Calculated properties

Calculations on Mg$_2$NiIn$_8$ [P4/mmm, No. 123] with r2SCAN yield a density of electronic states g(E) within roughly 0.4 eV on either side of the Fermi level of 0.392 states/eV per atom.

Calculations on a sheet of HfZrS2Se2 [P21/m] (1 layer) with MS1 yield a CBM depth below vacuum of 5.1 eV.